Calculated properties

crystal  symmetry  case  functional  strain energy [meV/atom]  mean in-plane stress σ∥ (positive = tensile) [GPa]
GaAlAsSb  R3m, No. 160  ε_biax = +2.4% in the (0001) plane  PBE+D4  11.28  2.768